Formula & Symmetry & Theory & Energy relative to the R3m structure [meV/atom] \\
\hline
6H-CSi & P6$_3$mc, hexagonal & PBEsol & -0.16 \\